Simulation summary

1. monoclinic Sc2AuZn2 in Cm: r2SCAN meta-GGA spectral extent of optical hyperbolicity 0.00 eV, absorptive part ε_2 of the interband dielectric function averaged from 800 to 2500 nm 50
2. rhombohedral CaMg2Pd4Sn in R-3m: r2SCAN meta-GGA spectral extent of optical hyperbolicity 0.00 eV, absorptive part ε_2 of the interband dielectric function averaged from 800 to 2500 nm 27
3. orthorhombic Pt2Sb in Aea2: r2SCAN meta-GGA spectral extent of optical hyperbolicity 0.00 eV, absorptive part ε_2 of the interband dielectric function averaged from 800 to 2500 nm 45
4. orthorhombic Sc5TiNi6 in Immm: r2SCAN meta-GGA spectral extent of optical hyperbolicity 0.00 eV, absorptive part ε_2 of the interband dielectric function averaged from 800 to 2500 nm 18
5. orthorhombic Y2Au4Al3 in Cmce: r2SCAN meta-GGA spectral extent of optical hyperbolicity 0.00 eV, absorptive part ε_2 of the interband dielectric function averaged from 800 to 2500 nm 58
6. tetragonal Co2ZnAl3 in P4/mmm: r2SCAN meta-GGA spectral extent of optical hyperbolicity 0.00 eV, absorptive part ε_2 of the interband dielectric function averaged from 800 to 2500 nm 39
7. tetragonal Nb6MoNi in I4/mmm: r2SCAN meta-GGA spectral extent of optical hyperbolicity 0.00 eV, absorptive part ε_2 of the interband dielectric function averaged from 800 to 2500 nm 76
8. tetragonal TiMoGa in I4/mmm: r2SCAN meta-GGA spectral extent of optical hyperbolicity 0.00 eV, absorptive part ε_2 of the interband dielectric function averaged from 800 to 2500 nm 41
9. monoclinic In5Bi2Te in Cm: r2SCAN+rVV10 spectral extent of optical hyperbolicity 0.00 eV, absorptive part ε_2 of the interband dielectric function averaged from 800 to 2500 nm 52
10. Y4Ni3Ge in Pmm2: r2SCAN meta-GGA spectral extent of optical hyperbolicity 0.00 eV, absorptive part ε_2 of the interband dielectric function averaged from 800 to 2500 nm 36
11. La2Pd3CuZn4 in P-4m2: r2SCAN meta-GGA spectral extent of optical hyperbolicity 0.00 eV, absorptive part ε_2 of the interband dielectric function averaged from 800 to 2500 nm 40
12. tetragonal CaNiPtGe2 in I-4m2: r2SCAN meta-GGA spectral extent of optical hyperbolicity 0.00 eV, absorptive part ε_2 of the interband dielectric function averaged from 800 to 2500 nm 27